Simulation summary

| Crystal | Space group | Case | Method | Remark | Result |
|---|---|---|---|---|---|
| langasite-type Pb$_{3}$Mn$_{3}$P$_{2}$TeO$_{14}$ | - | point defect Si$_{P}$, 1-in-4 replacement | GGA-PBEsol | not the ground state | net μ$_{spin}$ per cell 29 μ_B; highest spin moment of any atom 4.078 μ_B |
| hexagonal Y$_{5}$NiPb$_{3}$ | P6$_{3}$/mcm | - | r2SCAN+rVV10 | - | near-Fermi-level density of states (DOS, window half-width ≈ 0.4 eV) 0.650 states/eV per atom |
| orthorhombic NiTi | Pnma | point defect Nb$_{Ti}$, 1-in-16 replacement | r²SCAN | - | substitution energy E$_{sub}$ 0.63 eV |
| tetragonal Co$_{3}$LiGa$_{2}$ | P4/mmm | - | r2SCAN+rVV10 | doubtful | volume per atom 11.3 A^3/atom |
| YScZnIn | F-43m | - | DFT-LDA | doubtful: it includes the strain energy of another functional's geometry | formation energy per atom -0.45 eV atom⁻¹ |
| monoclinic Zn$_{2}$Si$_{2}$As$_{3}$Sb | C2 | point defect Ge$_{Sb}$, 1-in-4 replacement | PET-OMat-S (machine-learned potential) | - | substitution energy E$_{sub}$ 0.31 eV |
| triclinic TaNbW$_{4}$ | P$\bar{1}$ | - | HSE | - | formation energy per atom -0.09 eV atom⁻¹ |
| tetragonal Sr$_{4}$SnP(101) | P4/mmm | 4.4 Å thin film | MS-B86bl | doubtful: it includes the strain energy of another functional's geometry | surface formation energy 0.35 J/m2 |
| hexagonal Mg$_{3}$Sc$_{3}$Pd$_{2}$Au(10$\bar{1}$0) | P$\bar{6}$2m | 6.2 Å thin film | r²SCAN | - | surface formation energy 1.28 J/m2 |
| Rh3Cu3S8 | R-3m | neutral Rh-on-Cu antisite (4-fold site), 28-atom cell, from the pure elements | optB88-vdW | doubtful: it includes the strain energy of another functional's geometry | defect formation energy -0.09 eV |
| AgInTiS$_{3}$ | - | (010)-cut slab, ≈8-Å-thick layer with the outermost In substituted by Li, indices in the ordered crystal's lattice basis | GGA-PBEsol | doubtful: the gap is so narrow that the bands may be crossed or inverted | calculated E$_{gap}$ 0.05 eV |
| triclinic Si$_{2}$Te$_{2}$I | P$\bar{1}$ | freestanding sheet, 2 monolayers | DFT-LDA | - | electron affinity 3.77 eV |